Calculations on an atomically thin sheet of antimony(III) sulfide (Sb2S3) with HSE06@PBE yield an ionization energy of 5.7 eV.

Calculations on the (11-20) surface of SrSn2As2 (R-3m) (4.2 Å film) with HISS+SOC yield an ionization energy of 4.0 eV.

Calculations on the (010) surface of In4GaAs4Sb (Cm) (6.5 Å film) with r2SCAN+D3(BJ)-ATM yield an ionization energy of 5.1 eV.

Calculations on a (11-20)-oriented surface of SnGe3Se3Te (R3m) (10.1 Å thick layer) with PBEsol yield an ionization energy of 4.6 eV.